Relaxed structures from a DFT study of an O vacancy near the interface of Al-doped HfO2/SiO2 on Si(001)

They can include metastable forms and reference structures, such as a clean host or a free molecule. Learned potentials proposed many of the starting structures, and made any amorphous part.

A reaction's end (Al4H5Hf30O129Si122, charge +1), relaxed in r2SCAN:
290
Lattice="10.8885 0 0 0 10.8885 0 1.0586 -0.7859 38.2747" pbc="T T T"
O 2.931 2.756 0.126
Si 9.349 9.204 0.221
Si 1.911 1.517 0.432
Si 9.931 4.238 0.467
Si 7.238 6.908 0.544
Si 6.42 0.782 0.627
Si 1.173 6.496 0.58
Si 4.033 3.821 0.677
Si 4.791 9.935 0.664
Si 0.19 2.595 1.684
Si 10.929 8.146 1.736
Si 8.293 10.762 1.692
Si 8.385 5.354 1.842
Si 5.666 8.104 1.819
Si 2.962 10.829 1.811
Si 5.585 2.588 1.889
Si 2.829 5.408 1.865
Si 9.689 1.252 3.041
Si 6.991 3.987 3.149
Si 4.252 6.762 3.148
Si 1.514 9.451 3.067
Si 1.5 3.957 3.168
Si 9.677 6.761 3.209
Si 7.035 9.411 3.208
Si 4.222 1.283 3.283
Si 0.169 -0.076 4.448
Si 8.364 2.619 4.472
Si 0.167 5.359 4.511
Si 5.618 5.37 4.489
Si 2.871 8.111 4.485
Si 5.636 10.786 4.543
Si 2.859 2.653 4.58
Si 8.339 8.073 4.597
Si 1.498 1.267 5.885
Si 7 1.283 5.862
Si 4.264 4.02 5.869
Si 9.691 3.996 5.867
Si 1.543 6.72 5.853
Si 6.955 6.707 5.908
Si 4.239 9.441 5.883
Si 9.73 9.458 5.865
Si 2.883 -0.08 7.244
Si 8.358 -0.077 7.211
Si 5.625 2.646 7.213
Si 11.047 2.643 7.241
Si 8.334 5.346 7.249
Si 2.913 5.378 7.217
Si 11.07 8.078 7.214
Si 5.594 8.079 7.251
Si 4.268 1.291 8.59
Si 9.691 1.27 8.592
Si 1.558 4.011 8.569
Si 6.968 3.988 8.601
Si 4.244 6.716 8.611
Si 9.708 6.731 8.597
Si 1.519 9.429 8.588
Si 6.989 9.463 8.571
Si 5.647 -0.065 9.949
Si 11.039 -0.105 9.943
Si 8.323 2.611 9.942
Si 2.903 2.653 9.948
Si 11.107 5.374 9.937
Si 2.879 8.082 9.945
Si 8.334 8.11 9.946
Si 5.614 5.356 9.957
Si 9.732 3.97 11.221
Si 1.534 1.25 11.263
Si 4.268 4 11.335
Si 1.551 6.741 11.349
Si 6.962 6.753 11.291
Si 4.262 9.444 11.257
Si 6.999 1.275 11.367
Si 9.671 9.464 11.354
Si 8.405 5.372 12.521
Si 2.929 -0.08 12.607
Si 11.033 2.579 12.599
Si 5.636 2.649 12.708
Si 2.946 5.39 12.702
Si 5.56 8.1 12.665
Si 11.055 8.112 12.691
Si 8.321 -0.088 12.788
Si 1.529 3.96 13.882
Si 7.043 4.099 13.928
Si 4.263 1.256 14.032
Si 9.678 6.715 13.98
Si 1.581 9.466 14.002
Si 9.717 1.288 14.13
Si 6.883 9.432 14.103
Si 4.284 6.726 14.153
Si 10.875 5.097 15.187
Si 6.231 5.873 15.23
Si 7.873 7.613 15.175
Si 0.577 0.217 15.338
Si 2.712 2.495 15.253
Si 8.578 3.008 15.297
Si 3.027 8.279 15.435
Si 5.237 10.523 15.453
O 1.617 1.391 15.797
O 9.746 4.061 15.759
O 4.135 9.39 15.909
H 3.322 3.163 16.43
O 0.818 5.59 16.493
H 8.225 7.937 16.577
O 7.822 2.629 16.701
O 6.183 5.38 16.803
O 2.294 7.724 16.807
O 11.153 10.383 16.782
O 5.671 0.317 16.87
Si 1.189 6.766 17.512
O 9.79 1.425 17.885
O 10.714 7.56 17.876
Si 8.354 2.109 18.13
Si 10.544 0.037 18.161
O 4.049 5.093 18.214
Si 5.594 5.553 18.277
Si 6.01 0.15 18.44
O 7.305 1.068 18.733
O 9.521 9.788 18.686
O 5.679 7.062 18.828
O 6.397 9.51 18.759
O 1.734 6.081 18.883
O 8.227 7.583 18.966
Si 9.713 8.203 18.955
O 8.551 3.255 19.259
O 6.338 4.603 19.348
O 0.728 0.303 19.369
Si 2.97 5.177 19.399
Si 6.75 8.101 19.437
O 4.853 0.65 19.464
O 2.536 3.647 19.814
Si 7.562 4.077 20.226
O 10.366 8.039 20.429
O 3.619 5.861 20.722
O 8.472 5.304 20.821
Si 11.219 0.661 20.894
O 9.595 0.935 20.955
O 6.703 8.165 21.054
O 6.913 0.142 21.337
Si 2.306 3.044 21.29
Hf 4.967 0.753 21.424
O 1.032 2.039 21.374
O 6.921 3.206 21.464
Si 8.38 0.435 21.865
O 0.686 10.324 21.898
O 3.564 2.254 21.969
O 1.887 7.902 22.132
O 3.892 10.215 22.134
Hf 10.827 8.5 22.23
O 1.991 4.323 22.255
Si 9.041 5.712 22.261
Hf 2.981 6.349 22.493
Al 7.567 8.532 22.471
O 8.882 9.84 22.532
O 10.614 5.589 22.572
O 8.857 7.308 22.68
O 8.213 1.331 23.232
O 8.186 4.772 23.301
O 5.499 1.435 23.393
Hf 6.89 2.933 23.44
O 4.183 7.627 23.416
Hf 2.859 9.377 23.528
Al 0.807 4.563 23.58
O 6.95 8.974 24.07
O 0.764 8.757 24.212
O 1.884 5.848 24.253
Hf 3.826 2.087 24.393
O 5.148 3.767 24.353
O 2.585 0.396 24.53
O 10.421 3.829 24.618
Hf 8.514 -0.313 24.712
O 10.299 0.546 24.695
O 2.081 3.262 24.703
Hf 5.508 7.899 25.164
Hf 8.736 5.097 25.286
O 6.958 6.159 25.272
O 3.931 9.294 25.311
Hf 11.242 2.078 25.388
O 7.57 3.409 25.412
O 4.333 6.241 25.779
O 7.571 0.839 25.875
O 10.115 6.372 25.962
Hf 11.085 8.186 26.007
Hf 5.72 4.718 26.134
Hf 2.517 5.2 26.06
O 9.301 9.282 26.136
O 4.337 1.461 26.274
Hf 3.01 -0.17 26.613
O 1.568 1.445 26.833
O 3.918 4.008 26.923
O 1.611 6.822 26.917
O 6.148 8.47 26.942
O 1.464 9.399 27.03
O 10.084 2.26 27.106
Hf 8.08 2.223 27.201
O 0.99 4.311 27.19
O 8.698 4.645 27.4
O 6.299 3.231 27.598
O 6.177 5.852 27.881
Hf 10.457 5.665 28.001
O 10.415 7.839 28.114
O 3.808 9.118 28.145
Hf 4.425 2.428 28.248
Hf 9.006 9.397 28.162
O 7.99 0.343 28.333
O 3.169 0.769 28.51
Hf 0.935 2.582 28.455
Hf 2.018 8.023 28.579
Hf 5.606 7.678 28.654
O 3.66 6.684 28.887
O 10.428 -0.434 29.007
O 2.73 3.296 29.111
Hf 7.104 4.698 29.203
O 7.767 8.312 29.276
O 10.769 4.032 29.449
O 5.492 0.934 29.457
O 7.931 2.767 29.51
O 1.027 6.398 29.633
Hf 3.91 -0.543 29.838
O 5.157 3.975 29.76
O 8.974 5.777 29.799
Hf 3.496 5.05 30.038
Hf 7.425 0.977 30.107
O 1.927 9.499 30.088
O 0.915 1.655 30.419
O 6.499 6.362 30.422
O 5.087 8.707 30.413
Al 8.103 7.204 30.695
Hf 11.045 -0.188 30.814
Hf 10.863 5.344 30.998
O 8.912 -0.227 31.177
O 1.982 4.487 31.364
H 1.323 8.728 31.65
O 3.763 -0.044 31.742
Al 1.423 2.812 31.685
O 3.917 6.111 31.685
O 9.633 6.96 31.803
O 6.501 0.4 31.872
O 7.442 8.228 32.06
O 11.352 8.959 32.078
Hf 5.359 7.594 32.187
O 10.767 3.609 32.305
Si 5.047 0.069 32.662
O 2.663 2.302 32.736
O 0.963 6.543 32.678
Si 10.682 7.631 32.853
Hf 7.729 10.03 32.888
O 7.134 3.478 33.182
O 6.083 6.034 33.206
O 5.599 9.51 33.183
O 8.919 1.377 33.413
Hf 2.732 5.683 33.379
O 3.503 7.895 33.377
O 5.038 1.412 33.534
Si 10.557 0.786 33.576
O 4.473 3.96 33.573
Si 3.817 2.443 33.812
Si 6.045 4.557 33.796
Si 10.923 3.582 33.998
Si 8.202 2.682 34.166
O 11.293 2.044 34.336
O 1.264 4.545 34.295
O 10.07 8.091 34.267
O 9.387 3.768 34.526
O 3.461 -0.48 34.666
Si 3.158 8.81 34.706
O 7.481 -0.511 34.804
O 10.517 -0.344 34.799
O 1.554 8.639 34.914
O 3.502 5.842 35.143
O 3.417 2.069 35.333
O 6.437 4.614 35.334
Si 10.942 9.084 35.339
O 7.418 2.05 35.417
Si 3.803 0.578 35.905
Si 6.999 0.554 35.931
O 3.972 8.231 35.97
O 5.392 0.475 36.211
Si 3.895 6.682 36.454
Si 6.308 4.958 36.89
O 10.737 8.902 36.918
O 2.831 0.168 37.139
O 5.3 6.208 37.075
O 7.792 0.31 37.306
H 10.344 2.909 37.516
O 7.735 5.378 37.472
H 5.593 8.868 37.51
O 5.764 3.631 37.593
O 2.761 6.558 37.566
O 9.336 7.226 38.209
O 1.216 4.572 38.254

A reaction's end (Al4H5Hf30O129Si122, charge +1), relaxed in r2SCAN:
290
Lattice="10.8885 0 0 0 10.8885 0 1.0586 -0.7859 38.2747" pbc="T T T"
O 2.977 2.807 0.095
Si 9.402 9.225 0.239
Si 1.955 1.564 0.371
Si 9.964 4.261 0.438
Si 1.218 6.516 0.54
Si 7.273 6.941 0.516
Si 6.458 0.803 0.573
Si 4.091 3.86 0.641
Si 4.827 9.956 0.62
Si 0.229 2.618 1.647
Si 0.091 8.156 1.723
Si 8.324 10.79 1.672
Si 2.994 -0.03 1.755
Si 2.873 5.435 1.833
Si 8.417 5.377 1.812
Si 5.699 8.132 1.791
Si 5.63 2.606 1.851
Si 9.727 1.277 3.012
Si 1.559 9.478 3.036
Si 1.54 3.979 3.133
Si 7.029 4.005 3.12
Si 4.288 6.787 3.123
Si 4.255 1.302 3.24
Si 9.714 6.775 3.185
Si 7.065 9.437 3.185
Si 0.204 -0.058 4.419
Si 8.4 2.639 4.447
Si 5.662 -0.082 4.516
Si 2.894 2.669 4.546
Si 0.202 5.372 4.486
Si 5.652 5.386 4.461
Si 2.908 8.134 4.46
Si 8.372 8.091 4.568
Si 7.031 1.3 5.835
Si 4.297 4.035 5.842
Si 9.726 4.01 5.846
Si 1.577 6.738 5.826
Si 9.763 9.474 5.838
Si 1.532 1.283 5.858
Si 6.99 6.722 5.882
Si 4.273 9.459 5.863
Si 2.912 -0.067 7.222
Si 8.387 -0.064 7.186
Si 5.655 2.659 7.189
Si 11.079 2.653 7.219
Si 2.943 5.391 7.192
Si 8.365 5.359 7.226
Si 0.211 8.09 7.191
Si 5.626 8.091 7.229
Si 1.588 4.022 8.548
Si 4.297 1.302 8.569
Si 9.72 1.279 8.571
Si 6.998 3.999 8.579
Si 4.275 6.725 8.59
Si 9.738 6.742 8.576
Si 1.548 9.439 8.568
Si 7.019 9.473 8.55
Si 5.673 -0.058 9.93
Si 11.065 -0.099 9.925
Si 8.35 2.619 9.923
Si 2.929 2.66 9.93
Si 5.641 5.362 9.938
Si 11.133 5.381 9.917
Si 2.906 8.089 9.927
Si 8.362 8.117 9.927
Si 1.559 1.255 11.248
Si 9.758 3.976 11.204
Si 4.288 9.449 11.241
Si 4.294 4.004 11.318
Si 1.578 6.745 11.332
Si 6.99 6.758 11.274
Si 9.697 9.469 11.338
Si 7.024 1.28 11.35
Si 8.431 5.375 12.508
Si 2.952 -0.079 12.594
Si 11.054 2.58 12.586
Si 5.585 8.1 12.649
Si 5.659 2.65 12.695
Si 2.968 5.388 12.687
Si 11.078 8.112 12.677
Si 8.344 -0.086 12.774
Si 1.551 3.958 13.871
Si 7.067 4.1 13.915
Si 4.285 1.255 14.022
Si 9.704 6.714 13.973
Si 1.601 9.465 13.99
Si 9.736 1.29 14.12
Si 4.308 6.723 14.136
Si 6.907 9.43 14.089
Si 2.729 2.488 15.244
Si 10.897 5.09 15.181
Si 6.255 5.872 15.22
Si 7.898 7.613 15.167
Si 0.592 0.212 15.329
Si 8.595 3.008 15.293
Si 3.046 8.269 15.417
Si 5.255 10.513 15.439
O 1.634 1.383 15.793
O 9.765 4.057 15.755
O 4.154 9.38 15.893
H 3.338 3.156 16.422
O 0.843 5.573 16.493
H 8.248 7.94 16.57
O 7.828 2.638 16.698
O 6.207 5.372 16.795
O 2.319 7.71 16.793
O 11.155 10.375 16.771
O 5.684 0.287 16.869
Si 1.224 6.75 17.506
O 9.751 1.382 17.877
O 10.751 7.54 17.887
Si 8.335 2.102 18.129
Si 10.538 0.014 18.151
O 4.091 5.07 18.229
Si 5.63 5.549 18.271
Si 6.009 0.119 18.439
O 7.253 1.102 18.746
O 9.546 9.752 18.701
O 5.702 7.066 18.806
O 6.471 9.499 18.759
O 1.779 6.072 18.878
O 8.264 7.542 18.98
Si 9.749 8.168 18.971
O 8.565 3.232 19.271
O 0.718 0.313 19.357
O 6.388 4.627 19.357
Si 3.004 5.16 19.404
Si 6.787 8.079 19.429
O 4.82 0.549 19.463
O 2.558 3.63 19.808
Si 7.592 4.067 20.241
O 10.402 8.003 20.448
O 3.641 5.841 20.74
O 8.533 5.263 20.848
Si 11.194 0.666 20.878
O 9.569 0.925 20.95
O 6.724 8.129 21.049
O 6.884 0.133 21.329
Si 2.302 3.019 21.276
Hf 4.926 0.674 21.42
O 0.999 2.05 21.355
O 6.917 3.215 21.479
Si 8.352 0.418 21.854
O 3.539 2.184 21.942
O 0.666 10.326 21.879
O 2.01 4.308 22.238
O 1.889 7.837 22.186
Hf 10.849 8.511 22.241
O 3.893 10.132 22.194
Si 9.083 5.654 22.301
Hf 2.976 6.269 22.513
Al 7.596 8.465 22.465
O 8.854 9.818 22.515
O 10.63 5.46 22.67
O 8.911 7.267 22.692
O 8.177 1.319 23.223
O 8.158 4.755 23.323
O 5.464 1.402 23.387
Hf 6.844 2.907 23.445
O 4.186 7.526 23.49
Al 0.85 4.402 23.639
Hf 2.888 9.277 23.604
O 6.953 8.913 24.06
O 0.781 8.715 24.242
O 1.956 5.673 24.337
Hf 3.776 1.998 24.39
O 5.059 3.711 24.426
O 1.94 2.994 24.476
O 2.595 0.27 24.585
O 10.255 0.427 24.647
Hf 8.434 -0.356 24.687
O 10.38 3.733 24.676
Hf 5.549 7.855 25.209
Hf 11.198 1.954 25.327
Hf 8.743 5.049 25.29
O 6.925 6.101 25.314
O 7.518 3.383 25.419
O 3.96 9.222 25.39
O 7.529 0.82 25.86
O 4.354 6.248 25.889
O 10.144 6.324 25.905
Hf 10.999 8.205 26.034
O 9.223 9.276 26.106
Hf 5.694 4.657 26.18
Hf 2.549 5.358 26.205
O 4.27 1.456 26.326
Hf 2.998 -0.215 26.666
O 1.553 1.447 26.806
O 1.56 6.891 26.975
O 6.214 8.471 26.983
O 10.066 2.224 27.119
O 3.833 4.029 27.111
O 1.404 9.404 27.088
Hf 8.041 2.197 27.191
O 1.017 4.328 27.213
O 8.661 4.629 27.4
O 6.249 3.167 27.613
O 6.135 5.821 27.91
Hf 10.389 5.703 28.025
O 10.182 7.768 28.007
Hf 8.845 9.352 28.147
O 3.784 9.131 28.18
O 7.934 0.362 28.331
Hf 4.377 2.388 28.337
Hf 0.876 2.645 28.335
O 3.073 0.767 28.578
Hf 5.629 7.674 28.691
Hf 1.988 8.063 28.655
O 3.613 6.685 28.9
O 10.332 10.179 29.078
Hf 7.112 4.687 29.21
O 7.682 8.26 29.323
O 5.423 0.916 29.464
O 7.967 2.8 29.491
O 2.629 3.18 29.52
O 10.782 4.057 29.459
O 0.87 6.513 29.611
O 5.177 3.907 29.789
O 8.98 5.812 29.768
Hf 3.897 -0.549 29.904
Hf 7.395 1.033 30.113
Hf 3.61 5.103 30.102
O 1.887 9.491 30.173
O 11.519 1.651 30.39
O 6.489 6.298 30.432
O 5.074 8.689 30.43
H 10.684 2.024 30.743
Al 8.08 7.124 30.762
Hf 10.967 -0.528 30.912
Hf 10.847 5.386 31.035
O 8.874 0.03 31.081
Al 1.731 2.972 31.301
O 2.021 4.76 31.377
O 4.005 6.174 31.705
O 3.806 -0.083 31.797
O 6.525 0.346 31.852
O 7.477 8.27 32.017
O 10.949 3.511 32.114
O 9.394 6.529 32.085
O 10.212 8.945 32.107
Hf 5.416 7.65 32.255
O 2.812 2.415 32.503
O 11.771 6.803 32.583
Si 5.107 0.039 32.707
Hf 7.899 10.068 32.818
Si 10.371 7.558 32.942
O 7.245 3.493 33.112
O 6.2 6.077 33.197
O 5.668 9.498 33.238
Hf 2.643 5.901 33.292
O 9.038 1.35 33.364
O 3.527 7.972 33.352
Si 10.673 0.707 33.545
O 5.108 1.443 33.478
O 4.605 3.993 33.499
Si 3.9 2.513 33.674
Si 6.151 4.577 33.744
Si 11.068 3.508 33.81
Si 8.321 2.681 34.079
O 1.291 4.599 34.118
O 11.447 1.989 34.222
O 9.543 3.736 34.352
O 10.092 7.902 34.496
O 3.52 -0.43 34.619
O 7.539 -0.445 34.719
Si 3.187 8.87 34.692
O 10.528 -0.412 34.77
O 1.593 8.678 34.897
O 3.476 5.891 35.051
O 3.425 2.132 35.181
O 6.547 4.609 35.284
O 7.548 2.091 35.358
Si 10.971 9.033 35.37
Si 3.85 0.676 35.819
Si 7.062 0.61 35.859
O 4.003 8.259 35.939
O 5.445 0.588 36.124
Si 3.91 6.693 36.375
Si 6.364 4.98 36.827
O 5.326 6.209 36.962
O 10.84 8.947 36.967
O 2.886 0.264 37.061
O 7.819 0.328 37.25
O 7.77 5.433 37.437
H 10.376 2.932 37.487
O 2.803 6.56 37.515
H 5.633 8.883 37.465
O 5.826 3.661 37.556
O 1.252 4.592 38.228
O 9.383 7.258 38.2

A reaction's end (Al4H5Hf30O129Si122, charge +1), relaxed in r2SCAN:
290
Lattice="10.8885 0 0 0 10.8885 0 1.0586 -0.7859 38.2747" pbc="T T T"
O 3.028 2.737 0.107
Si 9.436 9.143 0.304
Si 1.997 1.507 0.413
Si 9.997 4.227 0.441
Si 6.491 0.76 0.547
Si 1.237 6.496 0.537
Si 7.279 6.886 0.538
Si 4.857 9.914 0.63
Si 4.128 3.797 0.673
Si 0.26 2.582 1.655
Si 8.348 10.751 1.675
Si 8.437 5.322 1.821
Si 2.898 5.399 1.821
Si 0.119 8.097 1.776
Si 5.72 8.093 1.813
Si 3.031 10.805 1.79
Si 5.667 2.544 1.869
Si 9.751 1.24 3.018
Si 1.567 3.949 3.137
Si 7.054 3.956 3.136
Si 4.304 6.746 3.132
Si 1.586 9.434 3.067
Si 9.727 6.719 3.21
Si 7.088 9.404 3.197
Si 4.289 1.255 3.264
Si 0.225 -0.092 4.431
Si 8.427 2.597 4.463
Si 0.224 5.327 4.503
Si 5.673 5.347 4.467
Si 2.932 8.09 4.483
Si 5.689 10.764 4.541
Si 2.92 2.637 4.551
Si 8.392 8.055 4.58
Si 1.593 6.7 5.843
Si 9.783 9.441 5.849
Si 1.554 1.254 5.865
Si 7.054 1.264 5.852
Si 4.317 4.002 5.852
Si 9.747 3.97 5.862
Si 7.006 6.688 5.891
Si 4.294 9.42 5.881
Si 2.931 -0.097 7.231
Si 8.408 -0.099 7.2
Si 0.212 2.618 7.234
Si 5.675 2.628 7.2
Si 8.383 5.327 7.235
Si 2.962 5.356 7.204
Si 0.229 8.059 7.203
Si 5.646 8.055 7.244
Si 9.738 1.248 8.582
Si 4.314 1.274 8.578
Si 1.605 3.993 8.56
Si 7.014 3.971 8.59
Si 4.289 6.695 8.601
Si 9.752 6.714 8.586
Si 1.564 9.413 8.577
Si 7.036 9.443 8.562
Si 5.689 -0.084 9.937
Si 11.08 -0.126 9.937
Si 2.946 2.634 9.939
Si 8.367 2.591 9.93
Si 5.657 5.336 9.948
Si 11.148 5.356 9.926
Si 2.92 8.063 9.934
Si 8.377 8.09 9.939
Si 9.77 3.954 11.212
Si 4.3 9.428 11.246
Si 1.571 1.234 11.255
Si 4.307 3.981 11.327
Si 1.589 6.724 11.339
Si 6.999 6.736 11.284
Si 9.71 9.445 11.348
Si 7.039 1.256 11.357
Si 8.439 5.353 12.513
Si 2.962 -0.1 12.597
Si 11.069 2.563 12.593
Si 5.674 2.628 12.699
Si 2.98 5.371 12.692
Si 5.594 8.085 12.658
Si 11.09 8.092 12.687
Si 8.357 -0.108 12.783
Si 1.562 3.946 13.878
Si 7.074 4.082 13.921
Si 4.295 1.237 14.02
Si 9.708 6.695 13.974
Si 1.61 9.452 13.997
Si 9.748 1.274 14.124
Si 4.309 6.713 14.142
Si 6.914 9.415 14.101
Si 2.748 2.478 15.244
Si 10.903 5.079 15.185
Si 6.249 5.855 15.22
Si 7.9 7.59 15.169
Si 0.607 0.205 15.335
Si 8.605 2.991 15.294
Si 3.05 8.262 15.431
Si 5.261 10.506 15.447
O 1.652 1.375 15.79
O 9.776 4.04 15.755
O 4.163 9.368 15.904
H 3.363 3.144 16.419
O 0.838 5.577 16.495
H 8.252 7.912 16.571
O 7.841 2.618 16.697
O 6.17 5.36 16.791
O 2.306 7.714 16.801
O 11.174 10.38 16.78
O 5.679 0.31 16.864
Si 1.198 6.761 17.511
O 9.799 1.416 17.89
O 10.719 7.55 17.869
Si 8.359 2.096 18.131
Si 10.548 0.023 18.156
O 4.037 5.078 18.217
Si 5.584 5.535 18.266
Si 6.01 0.139 18.436
O 7.307 1.055 18.729
O 6.391 9.496 18.748
O 9.516 9.775 18.659
O 5.676 7.045 18.814
O 1.737 6.086 18.889
Si 9.709 8.193 18.942
O 8.223 7.572 18.955
O 8.546 3.241 19.264
O 6.327 4.579 19.33
O 0.722 0.276 19.376
Si 2.962 5.168 19.406
Si 6.744 8.087 19.424
O 4.848 0.64 19.456
O 2.51 3.642 19.817
Si 7.546 4.062 20.22
O 10.352 8.039 20.422
O 3.61 5.84 20.735
O 8.444 5.298 20.812
Si 11.199 0.642 20.896
O 9.574 0.912 20.942
O 6.687 8.152 21.04
O 6.885 0.129 21.334
Si 2.276 3.034 21.292
Hf 4.938 0.743 21.419
O 1.005 2.027 21.37
O 6.897 3.197 21.458
Si 8.354 0.427 21.855
O 0.664 10.311 21.908
O 3.536 2.244 21.967
O 1.862 7.886 22.129
O 3.859 10.209 22.133
Hf 10.802 8.483 22.23
O 1.957 4.31 22.26
Si 9.007 5.711 22.253
Hf 2.957 6.339 22.5
Al 7.533 8.529 22.465
O 8.852 9.835 22.532
O 10.582 5.595 22.561
O 8.826 7.306 22.674
O 8.191 1.333 23.215
O 8.151 4.775 23.294
O 5.471 1.427 23.388
Hf 6.858 2.923 23.434
O 4.156 7.623 23.418
Hf 2.823 9.372 23.53
Al 0.766 4.57 23.574
O 6.906 8.965 24.06
O 0.742 8.747 24.209
O 1.851 5.841 24.254
Hf 3.792 2.069 24.398
O 5.111 3.751 24.368
O 2.55 0.385 24.534
O 10.39 3.825 24.61
Hf 8.492 -0.312 24.698
O 10.269 0.557 24.698
O 2.062 3.253 24.724
Hf 5.471 7.898 25.161
Hf 8.695 5.104 25.277
O 6.916 6.157 25.276
O 3.891 9.286 25.317
Hf 11.212 2.086 25.399
O 7.545 3.404 25.397
O 4.291 6.233 25.777
O 7.537 0.841 25.851
O 10.111 6.337 25.929
Hf 11.055 8.16 26.003
Hf 5.669 4.717 26.138
Hf 2.471 5.184 26.07
O 9.267 9.259 26.096
O 4.283 1.459 26.289
Hf 2.962 -0.181 26.627
O 1.523 1.427 26.843
O 1.577 6.802 26.936
O 6.124 8.487 26.94
O 3.868 4.024 26.973
O 1.423 9.376 27.041
O 10.053 2.256 27.122
Hf 8.046 2.242 27.164
O 0.967 4.277 27.212
O 8.656 4.644 27.385
O 6.249 3.223 27.582
O 6.132 5.864 27.877
Hf 10.427 5.648 28.006
O 10.328 7.791 28.06
Hf 8.931 9.351 28.121
O 3.763 9.122 28.153
O 7.983 0.343 28.301
Hf 4.373 2.423 28.267
O 3.091 0.77 28.529
Hf 0.899 2.55 28.484
Hf 5.579 7.696 28.649
Hf 1.976 8.014 28.6
O 3.625 6.691 28.903
O 10.402 10.279 29.021
O 2.682 3.277 29.22
Hf 7.071 4.713 29.189
O 7.725 8.276 29.267
O 5.419 0.942 29.428
O 7.913 2.814 29.465
O 10.758 4.009 29.495
O 0.952 6.401 29.619
O 5.134 3.977 29.757
O 8.99 5.803 29.765
Hf 3.855 -0.541 29.857
Hf 7.38 1.031 30.036
Hf 3.492 5.07 30.062
O 1.873 9.47 30.128
O 0.881 1.576 30.433
O 6.493 6.328 30.443
O 5.074 8.724 30.394
Al 8.091 7.15 30.711
Hf 11.042 -0.34 30.798
Hf 10.837 5.362 31.024
O 8.951 0.144 31.082
O 1.95 4.568 31.416
Al 1.471 2.823 31.588
O 3.918 6.144 31.689
O 3.809 -0.062 31.759
O 6.547 0.312 31.783
O 9.449 6.656 32.021
O 7.47 8.294 31.974
Hf 5.376 7.671 32.195
O 10.237 9.131 32.172
O 10.78 3.469 32.284
H 9.204 1.894 32.363
O 0.927 6.865 32.526
Si 5.136 0.041 32.633
O 2.655 2.32 32.726
Hf 7.976 10.067 32.726
Si 10.437 7.673 32.881
O 7.106 3.648 33.112
O 8.75 1.595 33.163
O 5.647 9.513 33.232
Hf 2.614 5.89 33.304
O 6.056 6.16 33.285
O 3.547 7.947 33.331
O 5.097 1.436 33.437
O 4.486 3.986 33.539
Si 3.876 2.464 33.747
Si 11.3 0.629 33.814
Si 5.996 4.658 33.791
Si 10.919 3.593 33.964
Si 8.135 2.843 34.1
O 1.147 4.698 34.18
O 11.316 2.094 34.51
O 9.387 3.822 34.473
O 10.167 7.95 34.469
O 7.71 -0.437 34.65
O 3.425 -0.486 34.659
Si 3.262 8.787 34.708
O 10.954 -0.435 34.983
O 1.709 8.414 35.004
O 3.465 5.87 35.069
O 3.496 2.055 35.274
O 7.475 2.065 35.328
O 6.461 4.593 35.316
Si 11.122 8.889 35.454
Si 7.11 0.54 35.81
Si 3.889 0.57 35.858
O 4.146 8.203 35.92
O 5.494 0.414 36.055
Si 3.916 6.658 36.397
Si 6.352 4.931 36.877
O 10.916 8.809 37.032
O 2.946 0.166 37.116
O 5.274 6.113 37.063
O 7.851 0.289 37.216
O 7.767 5.418 37.437
H 10.41 2.898 37.49
O 2.78 6.59 37.52
H 5.645 8.823 37.485
O 5.896 3.578 37.595
O 1.275 4.568 38.225
O 9.405 7.195 38.246
